HSE03 predicts that the orthorhombic Ni$_5$Si$_2$(1 1 0) surface in No. 66 (film 10.0 angstroms in thickness) (remark: doubtful: it includes the strain energy of another functional's geometry) has a surface formation energy of 1.9 J/m².
r²SCAN predicts that the orthorhombic CGa$_2$Ta$_4$(1 0 0) surface in No. 55 (film 3.6 angstroms in thickness) has a surface formation energy of 2.5 J/m².
HSE predicts that the monoclinic AsIn$_5$N$_2$Sb$_2$(0 1 0) surface in No. 8 (film 4.0 angstroms in thickness) (remark: doubtful: it includes the strain energy of another functional's geometry) has a surface formation energy of 0.3 J/m².
HISS predicts that the tetragonal GePt$_2$SrZn(1 0 0) surface in No. 119 (film 10.8 angstroms in thickness) (remark: doubtful: it includes the strain energy of another functional's geometry) has a surface formation energy of 1.0 J/m².